Calculated properties

hafnium copper phosphide (HfCu₂P₂) in P3̄m1, p-type conduction
functional: r2SCAN with spin–orbit coupling
remark: The undoped crystal's own electrons and holes change the coefficient by 10 μV/K or more up to 10²¹ per cm³ at 300 K, up to 10²¹ at 600 K and up to 10²¹ at 900 K, and the second set's often at heavier doping and lower temperature too. Those values, of which some even have their sign reversed, hang on the overlap, and on giving electrons and holes the same relaxation time. r2SCAN can close a real gap
Seebeck coefficient at 900 K (doping 1e+18 per cm³): -4 μV/K
Seebeck coefficient at 900 K (doping 1e+19 per cm³): -4 μV/K
Seebeck coefficient at 900 K (doping 1e+20 per cm³): -2 μV/K
Seebeck coefficient at 900 K (doping 1e+21 per cm³): 14 μV/K

stillwellite-type barium borophosphate, negative charge carriers (e⁻)
functional: HSE06 with spin–orbit coupling
Seebeck coefficient at 900 K (doping 1e+18 per cm³): -543 μV/K
Seebeck coefficient at 900 K (doping 1e+19 per cm³): -346 μV/K
Seebeck coefficient at 900 K (doping 1e+20 per cm³): -162 μV/K

stannite SnBeCu₂S₄, negative charge carriers (e⁻)
functional: r2SCAN with spin–orbit coupling
remark: The undoped crystal's own electrons and holes change the coefficient by 10 μV/K or more up to 10¹⁸ per cm³ at 600 K and up to 10¹⁹ at 900 K, and the second set's often at heavier doping and lower temperature too. Those values hang on the gap, and on giving electrons and holes the same relaxation time. r2SCAN usually makes a gap too narrow. HSE06 gives these bands a gap of 1.16 eV
Seebeck coefficient at 900 K (doping 1e+18 per cm³): -141 μV/K
Seebeck coefficient at 900 K (doping 1e+19 per cm³): -213 μV/K
Seebeck coefficient at 900 K (doping 1e+20 per cm³): -217 μV/K
Seebeck coefficient at 900 K (doping 1e+21 per cm³): -90 μV/K

Ba3Si6O9N4 in P3, holes
functional: r2SCAN with spin–orbit coupling
remark: The holes are so heavy that they may hop rather than move in bands, which the calculation assumes
Seebeck coefficient at 900 K (doping 1e+18 per cm³): 796 μV/K
Seebeck coefficient at 900 K (doping 1e+19 per cm³): 598 μV/K
Seebeck coefficient at 900 K (doping 1e+20 per cm³): 399 μV/K
Seebeck coefficient at 900 K (doping 1e+21 per cm³): 195 μV/K

tricalcium divanadate in C2/m, p-type conduction
functional: HSE06 with spin–orbit coupling
Seebeck coefficient at 900 K (doping 1e+18 per cm³): 846 μV/K
Seebeck coefficient at 900 K (doping 1e+19 per cm³): 647 μV/K
Seebeck coefficient at 900 K (doping 1e+20 per cm³): 450 μV/K
Seebeck coefficient at 900 K (doping 1e+21 per cm³): 255 μV/K

sodium gold antimonide (Na₂AuSb) in Cmcm, negative charge carriers (e⁻)
functional: HSE06 with spin–orbit coupling
Seebeck coefficient at 900 K (doping 1e+18 per cm³): -180 μV/K
Seebeck coefficient at 900 K (doping 1e+19 per cm³): -324 μV/K
Seebeck coefficient at 900 K (doping 1e+20 per cm³): -176 μV/K

olivine-type Mg₂GeS₄, negative charge carriers (e⁻)
functional: HSE06 with spin–orbit coupling
Seebeck coefficient at 900 K (doping 1e+18 per cm³): -647 μV/K
Seebeck coefficient at 900 K (doping 1e+19 per cm³): -450 μV/K
Seebeck coefficient at 900 K (doping 1e+20 per cm³): -256 μV/K
Seebeck coefficient at 900 K (doping 1e+21 per cm³): -88 μV/K

strontium disulfide in I4/mcm, p-type conduction
functional: HSE06 with spin–orbit coupling
Seebeck coefficient at 900 K (doping 1e+18 per cm³): 599 μV/K
Seebeck coefficient at 900 K (doping 1e+19 per cm³): 402 μV/K
Seebeck coefficient at 900 K (doping 1e+20 per cm³): 214 μV/K
Seebeck coefficient at 900 K (doping 1e+21 per cm³): 83 μV/K

2H-carborundum, negative charge carriers (e⁻)
functional: r2SCAN with spin–orbit coupling
Seebeck coefficient at 900 K (doping 1e+18 per cm³): -567 μV/K
Seebeck coefficient at 900 K (doping 1e+19 per cm³): -370 μV/K
Seebeck coefficient at 900 K (doping 1e+20 per cm³): -184 μV/K

CaAlSiH in P3m1, electrons
functional: HSE06 with spin–orbit coupling
Seebeck coefficient at 900 K (doping 1e+18 per cm³): -575 μV/K
Seebeck coefficient at 900 K (doping 1e+19 per cm³): -460 μV/K
Seebeck coefficient at 900 K (doping 1e+20 per cm³): -265 μV/K
Seebeck coefficient at 900 K (doping 1e+21 per cm³): -93 μV/K

chalcopyrite GaAlAs2 in I-42d, holes
functional: r2SCAN with spin–orbit coupling
Seebeck coefficient at 900 K (doping 1e+18 per cm³): 654 μV/K
Seebeck coefficient at 900 K (doping 1e+19 per cm³): 457 μV/K
Seebeck coefficient at 900 K (doping 1e+20 per cm³): 268 μV/K
Seebeck coefficient at 900 K (doping 1e+21 per cm³): 121 μV/K

tetragonal scheelite BiVO4 in I41/a, holes
functional: HSE06 with spin–orbit coupling
Seebeck coefficient at 900 K (doping 1e+18 per cm³): 789 μV/K
Seebeck coefficient at 900 K (doping 1e+19 per cm³): 591 μV/K
Seebeck coefficient at 900 K (doping 1e+20 per cm³): 393 μV/K
Seebeck coefficient at 900 K (doping 1e+21 per cm³): 194 μV/K

potassium sodium tungsten oxide (K₃NaW₂O₈) in C2/c, negative charge carriers (e⁻)
functional: r2SCAN with spin–orbit coupling
remark: The electrons are so heavy that they may hop rather than move in bands, which the calculation assumes
Seebeck coefficient at 900 K (doping 1e+18 per cm³): -801 μV/K
Seebeck coefficient at 900 K (doping 1e+19 per cm³): -603 μV/K
Seebeck coefficient at 900 K (doping 1e+20 per cm³): -405 μV/K
Seebeck coefficient at 900 K (doping 1e+21 per cm³): -213 μV/K

ZnCu₂SiTe₂Se₂ in C2, negative charge carriers (e⁻)
functional: r2SCAN with spin–orbit coupling
remark: The undoped crystal's own electrons and holes change the coefficient by 10 μV/K or more up to 10¹⁸ per cm³ at 900 K, and the second set's often at heavier doping and lower temperature too. Those values hang on the gap, and on giving electrons and holes the same relaxation time. r2SCAN usually makes a gap too narrow. HSE06 gives these bands a gap of 1.24 eV
Seebeck coefficient at 900 K (doping 1e+18 per cm³): -364 μV/K
Seebeck coefficient at 900 K (doping 1e+19 per cm³): -333 μV/K
Seebeck coefficient at 900 K (doping 1e+20 per cm³): -173 μV/K

MoNa₅O₄N in Cmcm, negative charge carriers (e⁻)
functional: HSE06 with spin–orbit coupling
Seebeck coefficient at 900 K (doping 1e+18 per cm³): -759 μV/K
Seebeck coefficient at 900 K (doping 1e+19 per cm³): -561 μV/K
Seebeck coefficient at 900 K (doping 1e+20 per cm³): -362 μV/K
Seebeck coefficient at 900 K (doping 1e+21 per cm³): -164 μV/K

tristrontium dibismuthide in R3̄, p-type conduction
functional: r2SCAN with spin–orbit coupling
remark: The undoped crystal's own electrons and holes change the coefficient by 10 μV/K or more up to 10¹⁸ per cm³ at 300 K, up to 10¹⁹ at 600 K and up to 10¹⁹ at 900 K, and the second set's often at heavier doping and lower temperature too. Those values hang on the gap, and on giving electrons and holes the same relaxation time. r2SCAN usually makes a gap too narrow. HSE06 gives these bands a gap of 0.25 eV
Seebeck coefficient at 900 K (doping 1e+18 per cm³): 104 μV/K
Seebeck coefficient at 900 K (doping 1e+19 per cm³): 136 μV/K
Seebeck coefficient at 900 K (doping 1e+20 per cm³): 125 μV/K
Seebeck coefficient at 900 K (doping 1e+21 per cm³): 15 μV/K